Simulation summary

Q: What does transition-state theory on rev-vdW-DF2//r²SCAN+rVV10 give for Si3H8 adsorbed on dried amorphous SiO2, with strained, exposed Si and 1.4 free OH per nm² (1.45 nm² cell) (remark: not checked against measurements; one patch of a glass that a learned potential made; the slab has a lower form)?
A: The 150 °C rate constant for desorption as the intact molecule, as log10(k/s⁻¹) is 12.3.

Task: estimate the HSE06 on r²SCAN geometries result for an In atom (bonded to 6 O; 3.86 Å from the defect) at interstitial H (charge -1; as H on metal; nearest metals Zn at 1.6 Å, In at 2.1 Å, Ga at 2.3 Å, Ga at 2.9 Å and Ga at 3.0 Å) in amorphous InGaZnO4 (cooled at 270 K/ps) (remark: such values missed their lab check, which had only other elements; a learned potential made the glass; usually not the lowest form at this charge).
Answer: ¹¹⁵In quadrupolar coupling constant C_Q -309 MHz

Task: estimate the HSE06 result for Zr on Hf's site in monoclinic HfO2 (P21/c) (charge -1, spin 1/2, about C1 symmetry, nucleus: O with 3 Hf at 2.12 to 2.24 Å and 1 Zr at 2.25 Å, 2.25 Å from the atom with the most spin).
Answer: ¹⁷O principal hyperfine coupling constant (smallest in magnitude) 5.35 MHz, principal component of A(¹⁷O) with the second-largest magnitude 7.55 MHz, principal component of A(¹⁷O) with the largest absolute value -11.1 MHz and A_iso^core(¹⁷O) 2.81 MHz